[DFT-r2SCAN] monoclinic La2OsRu2Ni (C2/m): average distance from the Os site to its 12 nearest neighbors = 2.930 angstrom